Calculated properties

Formula; Symmetry; System; Functional; Remark; Result
NbSnS2Se2; No. 164; neutral native sulfur interstitial, supercell of 24 atoms; r2SCAN+D3(BJ); -; density of states N(E) averaged over approximately EF ± 0.4 eV 0.237 states/eV per atom
CaZn2Al2; -; (100) slab, t ≈ 8 Å, outermost Al atoms replaced with Ga; SOGGA; doubtful; density of states N(E) averaged over approximately EF ± 0.2 eV 0.432 states/eV per atom
Ir3CuAl3; Cm; -; DFT-PBEsol; -; mean atomic volume 14 Å³ per atom
Na3CoO2; No. 136; (100) face, 4.6 Å thick film; SevenNet-0 (machine-learned potential); -; specific surface energy 0.4 J m-2
NiAu2; No. 139; -; DFT-PBEsol; -; mean atomic volume 15 Å³ per atom
K2LaO6At; No. 225; substitutional tellurium on the astatine site, 1 of 4 replaced; DFT-r2SCAN; -; "lattice parameter a 8.649 angstrom; mean dopant-site bond length (CN = 6) 1.929 angstrom; lattice volume change on a per-atom basis -0.714 %"
PbClBr; Pnma; (110) surface, 5.9 Å film; HSEsol; -; ionization potential (IP) 7.4 eV
VPd2NiGe2; No. 11; (100) face, 6.2 Å thick film; HSEsol; doubtful: it includes the strain energy of another functional's geometry; specific surface energy 1.1 J m-2
WAlO4; No. 65; substitutional lutetium on the tungsten site, doped with 12.5% lutetium; DFT-r2SCAN; -; "lattice parameter a 6.373 angstrom; lattice parameter b 6.580 angstrom; c lattice constant 2.892 angstrom; mean dopant-site bond length (CN = 6) 2.140 angstrom; lattice volume change on a per-atom basis 2.049 %"
BaRuCoO5; C2/c; neutral O vacancy (site 1 of 3), 32-atom cell; DFT-r2SCAN; doubtful; "average outward relaxation of the first-neighbor shell around the defect 0.076 angstrom; maximum host-atom displacement 0.903 angstrom"
BaSrSe2O8; R-3; N substituting for O (4-fold site), 12.5% N; DD-RSH-CAM; -; "calculated energy gap between occupied and unoccupied states 5.335 eV; total spin moment per cell 1 μ_B; largest single-site spin moment (m_max) 0.658 μ_B"
Pt3S4; No. 223; -; DFT-PBEsol; -; heat of formation -0.2 eV atom⁻¹
Ti3N; R-3c; V substituting for Ti, 1 in 24; DFT-r2SCAN; -; "lattice parameter a 5.120 angstrom; c lattice constant 14.45 angstrom; mean dopant-site bond length (CN = 2) 2.006 angstrom; lattice volume change on a per-atom basis -0.743 %"
KRhSe2; P-3m1; (11-20) surface, 9.6 Å film; r2SCAN+rVV10; -; electron affinity 3.5 eV
Sc2CoAs; No. 38; (010) face, 10.7 Å thick film; DFT-HSE06; doubtful: it includes the strain energy of another functional's geometry; specific surface energy 0.6 J m-2
V2IrC; No. 160; (11-20) face, 7.1 Å thick film; DFT-HSE06; -; density of states N(E) averaged over approximately EF ± 0.2 eV 0.540 states/eV per atom
K2BaThS4; P2/m; La substituting for Th, 1 in 4; DFT-r2SCAN; -; "lattice parameter a 7.716 angstrom; lattice parameter b 4.342 angstrom; c lattice constant 7.759 angstrom; mean dopant-site bond length (CN = 6) 2.950 angstrom; lattice volume change on a per-atom basis 0.589 %"
Ta3W2Mo4; P-3m1; -; DFT-HSE06; -; density of states N(E) averaged over approximately EF ± 0.4 eV 0.416 states/eV per atom
Cd2ZnSeTe2; I-4m2; (100) surface, 4.4 Å film; optB88-vdW; -; calculated direct band gap 1.799 eV
Mn4FeNi5; No. 123; -; DFT-r2SCAN; -; "lattice parameter a 2.816 angstrom; c lattice constant 15.38 angstrom; ρ 7.748 g/cm3; average nearest-neighbor distance 2.506 angstrom; min. internuclear distance 2.481 angstrom"
Ga2Al4N3As3; No. 156; neutral arsenic antisite on the nitrogen site (next to 4 Al), 36-atom cell, chemical potentials of the pure elements; DFT-PBEsol; -; formation enthalpy 1.1 eV
Mg4Pt5Al; P4/mmm; In substituting for Al, 1 in 4; PET-OMat-S (machine-learned potential); -; energy of substitution 1.9 eV
TaW2SnS8; -; neutral sulfur vacancy defect (next to 1 Ta and 2 W) in a sheet, 36-atom cell, chemical potentials of the pure elements; MACE-MPA-0 (machine-learned potential); -; formation enthalpy 2.7 eV
ZrTaIr2; No. 123; -; DFT-PBEsol; -; "elastic stiffness coefficient c13 194.8 GPa; elastic stiffness coefficient c33 405.4 GPa; elastic stiffness coefficient c44 86.63 GPa; VRH Poisson's ratio 0.351; longitudinal wave speed cL in a polycrystal 4.529 km/s; polycrystalline shear wave velocity 2.169 km/s"
Na4AgCl5; No. 166; -; DFT-PBEsol; -; static dielectric constant ε0 7
Al4P3As; No. 156; (11-20) face, 7.8 Å thick film; DFT-PBEsol; -; specific surface energy 0.8 J m-2
ScBi2SbSe6; No. 8; ultrathin sheet, 1 ML; r2SCAN+D3(BJ); -; calculated energy gap 1.1 eV
BaCuSn; C2/m; (010) surface, 4.4 Å film; DFT-HSE06; -; calculated energy gap 0.0 eV
La2Pd3Ge5; No. 15; neutral germanium vacancy defect (site 1 of 3), supercell of 40 atoms; DFT-r2SCAN; -; density of states N(E) averaged over approximately EF ± 0.4 eV 0.344 states/eV per atom
CaCu2Si; No. 194; substitutional platinum on the copper site, 1 of 16 replaced; DFT-HSE06; -; energy of substitution -1.4 eV
Mg3RhPd2Ga3; No. 189; substitutional copper on the magnesium site, 1 of 9 replaced; DFT-r2SCAN; -; density of states N(E) averaged over approximately EF ± 0.4 eV 0.393 states/eV per atom
Sc2S3; P-3m1; sheet, 2 layers; MACE-MPA-0+D3(BJ) (machine-learned potential); -; cleaving energy 0.3 J m-2